Calculated properties

tetragonal Ag4Si5O12 (I-4, #82)
functional: r2SCAN meta-GGA
modulus of rigidity: 15 GPa
modulus of elasticity: 37 GPa

monoclinic MgPbCaTeO6 (P2_1, #4)
functional: HSE06 hybrid DFT
calculated min. direct gap: 4.73 eV

tetragonal Cd7Ag2S8 (I-4m2, #119), (100) face
functional: r²SCAN+rVV10
surface energy per unit area: 0.54 J/m^2

trigonal Ni2LiGe2 (P-3m1, #164), (12-32) face, spin polarization neglected
functional: r2SCAN meta-GGA
work function: 4.06 eV